Calculated properties

Compound & Space group & System & Functional & Remark & Result \\
\hline
Cu (copper) & Fm$\bar{3}$m & Ni-P complex formed by replacing two Cu atoms with one Ni and one P, 108-site supercell, 4.39 Å apart, on lattice sites 4.37 Å apart, sharing 2 host neighbours & r2SCAN & - & μ(Ni) 0.00 Bohr magnetons; μ(P) 0.00 Bohr magnetons \\
dissociation of adsorbed SiH$_3$N(CH$_3$)$_2$ into adsorbed N(CH$_3$)$_2$ and SiH$_3$ on Si-terminated CoSi$_2$(111) with 5.4 preadsorbed Co atoms per nm² & - & 1.12 nm² cell & rev-vdW-DF2 & this method missed its lab check on clean surfaces' barriers; it binds differently on the clean surface; the clean surface's value is doubtful & ΔE$_{TS}$ relative to the clean surface (gas-phase reference for both) -1.28 eV \\
monoclinic gallium sesquioxide & - & $\mathrm{Os_{Ga}}$ defect, charge +2, spin 3/2, on the Ga site with 6 O at a mean 2.00 Å, about Cs symmetry & PBEsol on HSE06 geometries & - & total spin population on the Ga atoms 0.10 electrons; total spin population on the O atoms 1.03 electrons; total spin population on the Os atoms 1.86 electrons \\
V$_2$N (divanadium nitride) & P$\bar{3}$1m & migration of the C interstitial, on the way C takes a site of N and pushes that atom out, in the fastest direction, along [001], under 1 bar each of CH4 and H2, as if the solution stayed dilute and no compound formed & PBEsol + harmonic transition-state theory on rescaled r2SCAN geometries and vibrations & not checked against measurements; the lowest interstitial has a host atom off its site, which may take a high barrier to reach; in the undisturbed crystal it would dissolve less, bind to vacancies more strongly and perhaps move faster; one saddle of the network is mostly a move of host atoms, with an assumed prefactor; beyond the dilute limit, so only a formal value & log₁₀[Φ/(atoms m⁻¹ s⁻¹)] at 400 °C 0.5; log₁₀[Φ/(atoms m⁻¹ s⁻¹)] at 800 °C 10.8 \\